First-principles data

formula & symmetry & functional & result \\
\hline
monoclinic C$_{10}$H$_{6}$ClNO & P2$_{1}$/c & HSE06 hybrid DFT & computed band gap 3.30 eV \\
orthorhombic Rh$_{5}$VTi$_{6}$ & Cmmm & r2SCAN meta-GGA & reflectance (450 nm) 45 %; reflectance (550 nm) 58 %; reflectance (633 nm) 64 %; reflectance (650 nm) 65 % \\
orthorhombic Cu$_{11}$Ca$_{3}$ & Immm & r2SCAN meta-GGA & width of hyperbolic range 0.00 eV; mean interband ε2 from 800 to 2500 nm 35 \\
monoclinic Y$_{6}$AsP$_{2}$Se$_{3}$ & C2/m & r2SCAN meta-GGA & permittivity at 633 nm (ε1) 2.2; permittivity at 633 nm (ε2) 1.5 \\
BaPt3In4 & P4/mmm & r2SCAN meta-GGA & electrons per atom (filled shells, In 5p) 2.0; band centre from the Fermi level (filled shells, In 5p) -3.48 eV \\
tetragonal TaIn$_{2}$Cl$_{6}$ & I4/mmm & r2SCAN+rVV10 shifted to the HSE06 gap & computed onset above band gap 1.36 eV; onset of direct absorption at 10 per μm 4.34 eV; direct absorption at 589 nm 0.050 per μm; efficiency of an ideal solar cell 0.5 μm thick by direct absorption 5.0 % \\
orthorhombic BeCdO$_{2}$ & Pna2$_{1}$ & r2SCAN meta-GGA & nearest neighbours (Be–O) 1.64 Å; nearest neighbours (Cd–O) 2.19 Å \\
monoclinic GeSiS$_{3}$ & P2$_{1}$/c & HSE06 hybrid DFT & computed band gap 2.90 eV \\